Simulation summary

* CoSi2 [Fm-3m], dissolved W, rich limits set by the pure elements or spontaneous vacancies, ignoring other compounds: optB86b-vdW on r²SCAN geometries (remark: the same calculation in r2SCAN missed its lab check; this route is in doubt) activation energy for Co-vacancy-mediated diffusion at equilibrium under Co-rich conditions, referenced to the most stable site 6.64 eV, equilibrium activation energy for diffusion by the Co vacancy mechanism, relative to its most stable site (Si-rich limit) 3.36 eV